DFT results

PBE0 gives Cd7Cs8F48In8Ru (#8) (remark: the magnetic order is undecided) a magnetic moment of 0.06 μB per atom.

r2SCAN gives the (11-21) InRhSm surface (#189) a ΔE_H* (r2SCAN) of -0.524 eV, a CO adsorption energy (r2SCAN) of -1.84 eV and a ΔE(H*) − ΔE(CO*) computed with r2SCAN of 1.32 eV.

r2SCAN gives AgPS (Pbcn) a modulus of elasticity in shear of 14 GPa and a Young's modulus (Y) of 39 GPa.

r²SCAN+U (on a learned potential's structures, which DFT didn't relax again where its forces were small, with any size correction from that potential's own relaxations) gives Cr2Li3O6V (#12) an interstitial H migration barrier along the lowest-energy path of 0.415 eV.

HSE06 gives Ba8In8O19 (Cm) a magnetic moment of 0.00 μB per atom.

r²SCAN+rVV10 gives the (131) BaCuSb2 surface (#63) a surface energy σ of 0.54 J m-2.

the study of a defect (r²SCAN, against HSE06's band edges) gives interstitial Ag in pyrochlore La2Hf2O7 (Fd-3m) a ΔE_f of the defect at midgap under optimal growth conditions for its formation of 3.64 eV and an interstitial E_f at E_F = E_g/2 (elemental chemical potential) of 3.64 eV.

r2SCAN predicts that Cs16F15I (#225) has a magnetic moment of 0.00 μB per atom.

r2SCAN gives BaO6SnSrZr (#216) an E_form of -3.04 eV/atom.

r2SCAN gives Mn6O12Sb (#148) a maximum local magnetic moment of 3.27 μ_B, a magnetization of 0.00 T, a magnitude of the spin polarization at the Fermi level of 0.00 % and an energy gain of the FM state over the most stable alternative spin configuration of -10 meV per magnetic atom.

r2SCAN predicts that cubic Cu5Lu has a square root of the Fermi-surface average of v_F² of 3.94 10⁵ m/s, an a-axis plasma frequency of 4.10 eV, a plasma energy along the b direction of 4.10 eV and a plasma frequency along the c axis of 4.10 eV.

G0W0 from r²SCAN (with r²SCAN's spin-orbit coupling added) gives InSbSe3 (#36) a computed G0W0+SOC direct band gap of 1.62 eV and a smallest vertical gap minus band gap by single-shot GW including spin-orbit effects of 0.26 eV.

r2SCAN gives AsPdSe (#198) a magnetic moment of 0.00 μB per atom.

r2SCAN predicts that the (011) Cu11Y3 surface (#71) has an adsorption energy of intact H2O (r²SCAN) of -0.90 eV.

r²SCAN+U, of the electrons alone, at long wavelengths gives La2MgTiO6 (P21/c) a refractive index n of 2.182 and a birefringence Δn of 0.033.

DD-RSH-CAM with spin-orbit coupling predicts that AlNa2O4Rh (#12) has a computed bandgap of 5.67 eV.

r2SCAN predicts that interstitial B (B(i)) in HfN2Ti2 (#71) has a single-atom boron binding energy in the host of 0.66 eV, a relaxation volume of one B interstitial of 2.6 Å³ and a change in total cell magnetisation on addition of one boron atom of 0.00 μ_B.

the study of a defect (r²SCAN, against HSE06's band edges) gives Bi on La's site in LaBiO3 (R3c) a ΔE_f of the defect at midgap under optimal growth conditions for its formation of 0.46 eV.

RPBE predicts that the (01-12) surface of ZrNb2C3 (P-3m1) has a ΔE_O (RPBE) of 0.05 eV.

r²SCAN+rVV10, with faces that a learned potential relaxed and DFT didn't predicts that GaGe2Bi (I-42d) has an energy of formation of a 5 nm nanocrystal based on surface slabs optimised with an ML potential instead of DFT of 0.261 eV/atom.

r2SCAN predicts that N6Ti5Zr (#12) has an elongation of the crystal's equilibrium form of 1, a flatness of the Wulff construction of 1.001, a weighted surface energy of the Wulff shape of 1.47 J m-2, a formation energy E_f of 5 nm NPs of -1.770 eV/atom and an equilibrium crystal shape (ECS) sphericity Ψ of 0.81.

HSE06 predicts that GeSiO4 (P3121) has a magnetic moment of 0.00 μB per atom.

r2SCAN gives the (001) Ni2P2Sm surface (#139) (non-spin-polarized) an electron work function of 2.45 eV.

r2SCAN predicts that Ge3Hf5 (#193) has an E_form of -0.75 eV/atom.

DD-r²SCANH with spin-orbit coupling predicts that MgSe2Zn (#115) has an E_g^dir − E_g (DD-r2SCANH) of 0.00 eV.

HSE06 predicts that BeCN2 (#119) has a computed minimum direct band gap of 5.46 eV.

r2SCAN gives Lu2O4Sr (#62) a hydrogenic donor binding energy of 52.3 meV, an effective Bohr radius of a hydrogenic donor of 7.8 Å and a static relative permittivity ε_r screening a point charge of 17.5.

r2SCAN predicts that interstitial Li in Y2(CN2)3 (C2/m) (remark: may include the filling of a band) has a single-atom lithium binding energy in the host of -0.01 eV and an insertion voltage V_ins (one Li atom added) of -0.01 V.

r2SCAN gives a neutral N monovacancy (VN) in Al3Ba3N5 (#2) (at the N-rich extreme) a formation energy of 3.59 eV.

r2SCAN predicts that Rb2CaF4 (I4/mmm) has an E_form of -3.47 eV/atom.

r²SCAN+rVV10 predicts that Nb8PtSe20 (#12) has a maximum local magnetic moment of 0.34 μ_B, a magnetization of 0.00 T, a magnitude of the spin polarization at the Fermi level of 0.00 % and an energy gain of the FM state over the most stable alternative spin configuration of -4 meV per magnetic atom.

the study of a defect (r²SCAN, against HSE06's band edges) predicts that interstitial C (C(i)) in Bi2O2Te (#139) has a ΔE_f of the defect at midgap under optimal growth conditions for its formation of 3.55 eV and an interstitial E_f at E_F = E_g/2 (elemental chemical potential) of 2.81 eV.